First-principles data

Within HSE06, LiNaGeF6 (P312) is found to have a computed VBM–CBM gap of 8.9 eV.
Within r2SCAN, SnNb3H2 (Ama2) is found to have a formation energy per atom of -0.3 eV/atom.
Within r2SCAN, LaNiAgGa2 (P4/nmm) is found to have an elastic shear modulus of 30.4 GPa, a tensile modulus of 82.2 GPa, a transverse contraction ratio of 0.35, a ρ_calc of 7.73 g/cc, a bulk modulus under hydrostatic loading of 93.6 GPa and a universal anisotropy of 0.93.
Within r²SCAN+U+rVV10, Cu2SbCl6 (C2) is found to have a formation energy per atom of -0.8 eV/atom.